Simulation summary

crystal  symmetry  case  functional  remark  theoretical band gap [eV]  experimental value
In3Se2  R-3m  -  HSE12  -  0.00  -
(010) Ca3Pd2Au surface  Cmmm  slab thickness = 22.2 Å  HSE06 hybrid DFT  -  0.00  -
YInSnBr6  P312  -  DFT-LDA  -  2.62  -
(001) Ga2Al surface  P4/mmm  slab thickness = 6.1 Å  GAM  -  0.00  -
(100) Pt2AgB surface  P2_1/m  slab thickness = 11.2 Å  HSEsol  -  0.00  -
(11-20) LaIrAl2 surface  R3m  slab thickness = 4.4 Å  HSE06 hybrid DFT  -  0.00  -
(11-20) SrFeO6I surface  P312  slab thickness = 7.8 Å  DFT (PBEsol)  not the ground state; doubtful: the cell isn't fully relaxed  0.06  -
(100) HfMoGe surface  Pnma  slab thickness = 3.5 Å  HSE06 hybrid DFT  -  0.00  -
Si4CGe3  I-42m  (100) surface, 10.5 Å film  r2SCAN+SOC  -  0.31  -
Si4C  R-3m  -  HSE06 hybrid DFT  -  0.00  Si0.8C0.2 (alloy, amorphous): band gap = 2.0 eV (film, plasma-deposited from SiH4 and C2H4)
(11-20) ordered Sn0.25Ge0.75 surface  R-3  slab thickness = 5.2 Å  r2SCAN meta-GGA  -  0.00  -
BaSnCuSe3  -  (001) film, about 9 Å thick (on the ordered crystal's own axes), with S for the outermost Se  r2SCAN meta-GGA  -  0.00  -